First-principles data

compound	space group	method	ρ × λ (worst axis) [×10⁻¹⁶ Ω m²]
YPd2In7	I4/mmm	r2SCAN	25.3